Simulation summary

crystal & symmetry & system & method & remark & result \\
\hline
hydroxylated monoclinic ZrO2(001), with 7.5 bridging OH per nm² & - & N atom (in C4H13HfN2O; bonded to 2 C and Hf; one of 2 alike) of the adsorbed product of the step O-Hf(NMe2)3* + H2O → O-Hf(NMe2)2(OH)* + HNMe2 (earlier: Hf(NMe2)4 binds at O-H and loses NMe2 as HNMe2), coverage 0.93 per nm² & HSE06 ΔSCF on r2SCAN+rVV10 geometries & its lab check passed, but had no case like this; the product may have lower forms & core-level N 1s binding energy (from the vacuum level of the adsorbate-free surface, calibrated to one measured line) 402.39 eV \\
4H-SiC(11-20) with 0.9 HBr nm⁻² adsorbed on the initially clean surface & - & 1.07 nm² cell & r2SCAN+rVV10 & this method missed its lab check on level shifts & shift of the vacuum level from the unmodified surface (against the potential deep in the slab) 0.10 eV \\
Si(100)-(2×1):Cl with one Cl on each dimer atom & - & etch step (*Si)2(*SiCl)SiCl + F(g) → (*Si)2SiClF + *SiCl• (F• breaking the Si-Si dimer bond), 1.18 nm² cell & r2SCAN+rVV10 & not checked against measurements & reaction energy (from the separated reactants to the product) -3.79 eV \\
first intermediate in the aqueous cleavage of the Si-H bond of SiH(GeH3)(OH)-H (a cluster model of SiGe) by OH⁻ & - & 3 further explicit waters, etchant at 1 mol/L, associative path; at this point: adduct & B3LYP-D4/C-PCM & - & Si-H distance (bond to the leaving group) 1.491 Å \\
wurtzite ZnO & P63mc & Na on Zn's site next to Na on Zn's site, charge -1, spin 1/2, about Cs symmetry, nucleus: Zn with 4 O at 1.93 to 2.00 Å, 4.59 Å from the atom with the most spin, mean of 2 alike & PBEsol on HSE06 geometries & another electronic state than HSE06's; the isotropic part lacks core polarization & isotropic ⁶⁷Zn hyperfine coupling a -2.42 MHz; axial ⁶⁷Zn hyperfine coupling b (A∥ = a + 2b) 0.53 MHz \\
free-standing (001) slab of polar orthorhombic (Pca21) ZrO₂ with 6 cation layers & - & polar axis c, 1×2 cell, with 2 × (OH⁻ added on the positive face and H⁺ added on the negative face), doped with 2 In for Zr and 1 O vacancy per 53 Å² cell, dopants in the outermost cation layer at the polarization's negative face & r2SCAN+rVV10 & not checked against measurements & mean effective coordination number of In 4.9; mean bond length of In 2.117 Å; mean Bader charge of In 1.92 e; shortest distance from In to In 3.72 Å; shortest distance from In to O vacancy 2.21 Å; mean change in the bond vectors far from the dopants 0.01 Å \\
amorphous In-Ga-Zn oxide (In:Ga:Zn = 1:3:2) & - & O atom (bonded to 2 In and 1 Ga; 3.96 Å from the defect) at interstitial H (charge -1; as a hydroxyl; nearest metals Zn at 2.4 Å, Zn at 2.4 Å, Zn at 2.4 Å, Ga at 2.6 Å and In at 2.7 Å) & HSE06 on r2SCAN geometries & such values missed their lab check; a learned potential made the glass; metals trap two of the electrons, and in HSE06 such forms are almost never as stable as charge +1; includes a lasting rearrangement of the glass & quadrupole coupling C_Q of ¹⁷O 4.17 MHz \\
amorphous multicomponent oxide with In, Ga and Zn cations in a mole ratio of 3:1:1 & - & O atom (bonded to 3 In and 1 Zn at 2.02 to 2.26 Å), defect-free, quenched sample 7 & r2SCAN & such values missed their lab check; a learned potential made the glass & quadrupole coupling C_Q of ¹⁷O 2.15 MHz; field-gradient asymmetry η 0.37 \\
Ge-H bond cleavage in GeH₂(SiH₃)-H (SiGe cluster model) by aqueous NH₂O⁻ & - & 3 further explicit waters, etchant at 1 mol/L, associative path & r2SCAN-D4/SMD//B3LYP-D4 & this method missed its lab check; in ωB97M-V/SMD it lies below a neighboring minimum, so is no barrier from that side & Gibbs energy of the first transition state relative to the separated reactants (Ge-O forms, 25 °C) 80.4 kJ/mol \\
amorphous GaZnO_x (Ga/Zn = 5/1) & - & Ga atom (neighbours O at 1.87, 1.87 and 1.95 Å; H at 1.57 Å; nearest metal Ga at 3.01 Å; 1.57 Å from the defect) at an O vacancy holding two H (charge +2; as one H on metal and a hydroxyl; the missing O was bonded to 2 Ga and 1 Zn; nearest metals Ga at 1.8 Å, Ga at 2.1 Å, Zn at 2.5 Å, Ga at 2.9 Å and Ga at 3.1 Å) & HSE06 on r2SCAN geometries & such values missed their lab check; a learned potential made the glass & quadrupole coupling C_Q of ⁷¹Ga -21.6 MHz; field-gradient asymmetry η 0.71 \\
amorphous InZnO_x (In/Zn = 1/5) & - & O atom (neighbours Zn at 1.99 Å (which has 4 O), Zn at 2.02 Å (4 O), Zn at 2.02 Å (4 O), In at 2.21 Å (5 O); 2.44 Å from the defect) at an O vacancy (charge +2; the missing O was bonded to 2 In and 2 Zn; nearest metals Zn at 2.0 Å, In at 2.4 Å, Zn at 2.6 Å, In at 2.9 Å and Zn at 3.3 Å) & HSE06 ΔSCF on r2SCAN geometries & not checked against measurements; a learned potential made the glass; without the cell's charged background, about 0.2 eV higher per unit of positive charge & core-level O 1s binding-energy shift (relative to its element's mean in the defect-free film) 0.25 eV \\
amorphous InGaZnO₄ generated with a cooling rate of 3 K/ps & - & Ga atom (bonded to 4 O; 3.36 Å from the defect) at an O vacancy holding one H (charge -1; as H on metal; the missing O was bonded to 1 In, 1 Ga and 1 Zn; nearest metals Zn at 1.7 Å, In at 2.0 Å, Ga at 2.6 Å, Ga at 3.4 Å and Ga at 3.6 Å) & LAK on r2SCAN geometries & such values missed their lab check; a learned potential made the glass; metals trap two of the electrons, and in HSE06 such forms are almost never as stable as charge +1 & quadrupole coupling C_Q of ⁷¹Ga 18.7 MHz \\